1. cubic ScPt3(111) contact on α-AlAsO4(0001): r2SCAN+rVV10 with HSE06 band edges (remark: this method failed a lab check: a barrier's change between two metals on one substrate) Schottky barrier height for electrons 1.74 eV, Schottky barrier height for holes 4.50 eV
2. Ag(001) on SrO(001): r2SCAN+rVV10 with HSE06 band edges Schottky barrier height for electrons 2.35 eV